{"formula": "Mn at the coincidence-site interface formed by Ru(0001) and WC-structure TaN(0001) with N termination", "case": "area per solute 1.01 nm², supercell with 16:13 surface cells, rotation angle 13.9°, in-plane strains in TaN of 2.2% and 2.2%", "xc": "RPBE", "remark": "the same calculation in r2SCAN missed its lab check; an idealized interface, with no sites tried inside the TaN; the fracture surfaces are metastable", "effect of solute on work of separation, per solute atom, Rice-Wang (positive = cohesion-enhancing, negative = embrittling), Ru-side fracture surface carrying the solute [eV]": 0.46}
{"formula": "substitutional Ti on the Al sublattice at the L12 Al₃Sc Σ11[11̄0](113) STGB", "case": "1 solute atom per 1.11 nm²", "xc": "r²SCAN", "remark": "not checked against measurements", "Rice-Wang change in cleavage work per impurity atom (negative when embrittling), impurity left in place on cleavage [eV]": 1.39, "change in work of separation per unit area (solute left in its as-cleaved position) [J/m2]": 0.20, "free surface segregation energy E_seg (bulk Al₃Sc substitutional reference, solute not moved from its as-cleaved site, exothermic negative) [eV]": 1.10}
{"formula": "ruthenium substituted on a Ti site at the CSL interface between C54-type TiSi₂(001) and bcc Ta(110)", "case": "1.18 nm² of interface per impurity atom, 6:15 surface cell coincidence, in-plane misorientation 10.7°, Ta slab strained by 1.6% and 0.2%, a axis shortest and c axis longest", "xc": "GGA-PBEsol", "remark": "the same calculation in r2SCAN missed its lab check; an idealized interface, with no sites tried inside the Ta; the conductor would break within itself first", "effect of solute on work of separation, per solute atom, Rice-Wang (positive = cohesion-enhancing, negative = embrittling), Ta-side fracture surface carrying the solute [eV]": 2.30}
{"formula": "W substituting for Al at the coincidence interface of Al3Sc(111) with Ru(0001)", "case": "one solute atom per 0.87 nm², matched at 3:13 surface cells, rotated by 16.1°, Ru strained by 2.7% and 2.7%", "xc": "GGA-PBEsol", "remark": "the same calculation in r2SCAN missed its lab check; an idealized interface, with no sites tried inside the Ru; the conductor would break within itself first", "Rice-Wang change in work of separation per solute atom, solute on the Al₃Sc fracture surface (negative if embrittling) [eV]": 0.28}
{"formula": "Mg substituting for Ni at the Σ3 (111)[1-10] symmetric tilt grain boundary in CsCl-type NiAl", "case": "one solute atom per 0.57 nm²", "xc": "RPBE", "remark": "not checked against measurements; the fracture surfaces are metastable", "Rice-Wang change in cleavage work per impurity atom (negative when embrittling), impurity left in place on cleavage [eV]": -0.89}
{"formula": "titanium at the Σ9 (114)[11̄0] symmetric tilt grain boundary in bcc tungsten", "case": "1 solute atom per 0.85 nm²", "xc": "r²SCAN", "remark": "only its sign was checked against measurements", "Rice-Wang change in cleavage work per impurity atom (negative when embrittling), impurity left in place on cleavage [eV]": -0.05, "change in work of separation per unit area (solute left in its as-cleaved position) [J/m2]": -0.01}
{"formula": "Ru substituting for Ni at the Σ5 (210)[001] symmetric tilt grain boundary in fluorite NiSi2", "case": "one solute atom per 1.30 nm²", "xc": "RPBE", "remark": "not checked against measurements; the cut leaves faces that lie above the crystal's plain ones", "Rice-Wang change in work of separation per solute atom, solute at its most stable site on either fracture surface (negative if embrittling) [eV]": 0.55}
{"formula": "Ca at the bcc Mo Σ3(110) twist grain boundary", "case": "1 solute atom per 0.84 nm²", "xc": "GGA-PBEsol", "remark": "only its sign in r2SCAN was checked against measurements", "Rice-Wang change in work of separation per solute atom, solute at its most stable site on either fracture surface (negative if embrittling) [eV]": -3.75}
{"formula": "Sb_Si at the NiSi₂(111)/3C-SiC(111) coincidence interface with Si termination on both sides", "case": "area per solute 1.13 nm², supercell with 9:13 surface cells, rotation angle 13.9°, in-plane strains in SiC of 2.9% and 2.9%", "xc": "GGA-PBEsol", "remark": "the same calculation in r2SCAN missed its lab check; an idealized interface, with no sites tried inside the SiC; the conductor would break within itself first; includes a transfer of charge that parted faces wouldn't have", "Rice-Wang change in work of separation per solute atom, solute on the SiC fracture surface (negative if embrittling) [eV]": -2.57}
{"formula": "In at the Σ5 (210)[001] symmetric tilt grain boundary in fcc Rh", "case": "one solute atom per 0.81 nm²", "xc": "GGA-PBEsol", "remark": "only its sign in r2SCAN was checked against measurements", "Rice-Wang change in work of separation per solute atom, solute at its most stable site on either fracture surface (negative if embrittling) [eV]": -1.08}
{"formula": "Ni at the coincidence interface of Cu(111) with O-terminated α-quartz SiO2(0001)", "case": "one solute atom per 0.66 nm², matched at 4:1 surface cells, rotated by 0°, SiO2 strained by 2.8% and 2.8%", "xc": "GGA-PBEsol", "remark": "the same calculation in r2SCAN missed its lab check; an idealized interface, with no sites tried inside the SiO2; the conductor would break within itself first; the bare oxygen-rich face may have a lower form", "effect of solute on work of separation, per solute atom, Rice-Wang (positive = cohesion-enhancing, negative = embrittling), Cu-side fracture surface carrying the solute [eV]": -0.06}
{"formula": "Pd impurity at the Σ7 (213̄0)[0001] symmetric tilt grain boundary in hexagonal close-packed Ru", "case": "1 solute atom per 0.61 nm²", "xc": "GGA-PBEsol", "remark": "only its sign in r2SCAN was checked against measurements; the host has moments that may be an artifact", "Rice-Wang change in work of separation per solute atom, solute at its most stable site on either fracture surface (negative if embrittling) [eV]": -0.63}
{"formula": "Mg at the coincidence interface of Cu(111) with Al-terminated wurtzite AlN(0001)", "case": "one solute atom per 0.72 nm², matched at 13:9 surface cells, rotated by 13.9°, AlN strained by -2.2% and -2.2%", "xc": "RPBE", "remark": "the same calculation in r2SCAN missed its lab check; an idealized interface, with no sites tried inside the AlN; the conductor would break within itself first", "effect of solute on work of separation, per solute atom, Rice-Wang (positive = cohesion-enhancing, negative = embrittling), Cu-side fracture surface carrying the solute [eV]": -0.22}
{"formula": "interstitial H at the Σ5 (310)[001] symmetric tilt grain boundary in CsCl-type IrAl", "case": "one solute atom per 0.85 nm²", "xc": "r²SCAN", "remark": "not checked against measurements; on the faces it's nearly two separate defects", "Rice-Wang change in work of separation per solute atom, solute at its most stable site on either fracture surface (negative if embrittling) [eV]": -1.05, "W_sep(segregated) − W_sep(clean), solute at the lowest-energy site on either fracture surface [J/m2]": -0.20}
{"formula": "Zr at a Cu site of the [001] Σ5 (310) symmetric tilt grain boundary in θ-CuAl₂", "case": "1 solute atom per 0.91 nm²", "xc": "RPBE", "remark": "not checked against measurements; a lower, rearranged form isn't counted; may depend strongly on the coverage", "Rice-Wang change in work of separation per solute atom, solute at its most stable site on either fracture surface (negative if embrittling) [eV]": 0.01}
{"formula": "interstitial C at the (114)[11̄0] symmetric tilt grain boundary in C11b WSi₂", "case": "1 solute atom per 0.82 nm²", "xc": "r²SCAN", "remark": "not checked against measurements", "Rice-Wang change in cleavage work per impurity atom (negative when embrittling), impurity left in place on cleavage [eV]": -1.53, "change in work of separation per unit area (solute left in its as-cleaved position) [J/m2]": -0.30, "free surface segregation energy of an interstitial solute relative to bulk WSi₂, solute left in place on cleaving (< 0 when bound) [eV]": -4.47}
{"formula": "Al-for-Co substitution at the CSL interface of B20 CoSi(001) and TiN(111) (N-terminated)", "case": "area per solute 1.15 nm², supercell with 6:15 surface cells, rotation angle 0°, in-plane strains in TiN of 1.5% and -2.4%", "xc": "GGA-PBEsol", "remark": "the same calculation in r2SCAN missed its lab check; an idealized interface, with no sites tried inside the TiN; the interface was relaxed in a higher electronic state", "Rice-Wang change in work of separation per solute atom, solute on the CoSi fracture surface (negative if embrittling) [eV]": 0.60}
{"formula": "Ir at the Σ3 (111)[1-10] symmetric tilt grain boundary in fcc Cu", "case": "one solute atom per 0.66 nm²", "xc": "r²SCAN", "remark": "only its sign was checked against measurements", "Rice-Wang change in work of separation per solute atom, solute at its most stable site on either fracture surface (negative if embrittling) [eV]": 0.12, "W_sep(segregated) − W_sep(clean), solute at the lowest-energy site on either fracture surface [J/m2]": 0.03}
{"formula": "Ru substituting for Ni at the coincidence interface of NiAl(110) with Ru(0001)", "case": "one solute atom per 0.93 nm², matched at 8:15 surface cells, rotated by 30°, Ru strained by -0.2% and -2.2%", "xc": "GGA-PBEsol", "remark": "the same calculation in r2SCAN missed its lab check; an idealized interface, with no sites tried inside the Ru; the conductor would break within itself first", "Rice-Wang change in work of separation per solute atom, solute on the NiAl fracture surface (negative if embrittling) [eV]": 0.16}
{"formula": "interstitial H at the coincidence interface of Al-terminated θ-CuAl2(001) with Ti(0001)", "case": "one solute per 1.08 nm² of interface, lattice-matched at 3:15 surface cells with a 15° twist, mismatch strain of 0.1% and -3.6% taken up by Ti", "xc": "r²SCAN", "remark": "this method missed its lab check; an idealized interface, with no sites tried inside the Ti; the partner has distorted; the host has moments that may be an artifact; the interface was relaxed in a higher electronic state; the conductor would break within itself first; the fracture surfaces are metastable", "effect of solute on work of separation, per solute atom, Rice-Wang (positive = cohesion-enhancing, negative = embrittling), Ti-side fracture surface carrying the solute [eV]": -0.65}
{"formula": "Nb at the Cu(111)/TiN(111) coincidence interface with N-terminated TiN", "case": "area per solute 0.66 nm², supercell with 4:3 surface cells, rotation angle 30°, in-plane strains in TiN of -2.4% and -2.4%", "xc": "GGA-PBEsol", "remark": "the same calculation in r2SCAN missed its lab check; an idealized interface, with no sites tried inside the TiN; may depend strongly on the coverage; the two sides sheared, so it depends on the coverage", "effect of solute on work of separation, per solute atom, Rice-Wang (positive = cohesion-enhancing, negative = embrittling), Cu-side fracture surface carrying the solute [eV]": 2.55}
{"formula": "Al at the coincidence interface of Rh(111) with two sheets of graphene", "case": "one solute atom per 0.81 nm², matched at 13:16 surface cells, rotated by 13.9°, graphene strained by -1.6% and -1.6%", "xc": "r²SCAN+rVV10", "remark": "the same calculation in r2SCAN missed its lab check; an idealized interface, with no sites tried inside the graphene; the host has moments that may be an artifact", "effect of solute on work of separation, per solute atom, Rice-Wang (positive = cohesion-enhancing, negative = embrittling), Rh-side fracture surface carrying the solute [eV]": 0.02, "change in work of separation per area for cleavage that leaves the solute on rhodium [J/m2]": 0.00}
{"formula": "Ni on the Al site at the CSL interface between Al-terminated θ-CuAl₂(001) and O-terminated α-quartz SiO₂(0001)", "case": "area per solute 1.08 nm², supercell with 3:5 surface cells, rotation angle 15°, in-plane strains in SiO₂ of 3.5% and -0.4%", "xc": "GGA-PBEsol", "remark": "the same calculation in r2SCAN missed its lab check; an idealized interface, with no sites tried inside the SiO2; the partner has distorted; may depend strongly on the coverage; the conductor would break within itself first; the fracture surfaces are metastable; the bare oxygen-rich face may have a lower form", "Rice-Wang change in work of separation per solute atom, solute on the CuAl₂ fracture surface (negative if embrittling) [eV]": 0.48}
{"formula": "interstitial H at the coincidence interface of C54 TiSi2(001) with N-terminated wurtzite AlN(000-1)", "case": "one solute in every 0.79 nm², 4:9 surface cells coincident, 0.1° twist, AlN lattice strained by 2.5% and 1.9%, axes ordered from a (shortest) to c (longest)", "xc": "r²SCAN", "remark": "this method missed its lab check; an idealized interface, with no sites tried inside the AlN; on the faces it's nearly two separate defects; the conductor would break within itself first; the fracture surfaces are metastable; includes a transfer of charge that parted faces wouldn't have", "Rice-Wang change in work of separation per solute atom, solute on the AlN fracture surface (negative if embrittling) [eV]": -2.22, "change in work of separation per unit area, solute on the AlN fracture surface [J/m2]": -0.45}